First-principles data

crystal	system	method	remark	E_bind to an adjacent Hf vacancy (> 0 for attraction) [eV]
Al_Hf in a-Hf41Si11N48	average over sites	r2SCAN	not checked against measurements; a learned potential made the glass; some hops differ from the host atom's; only 2 sites gave a value; sites were chosen for an easy hop of the host's atom	-0.09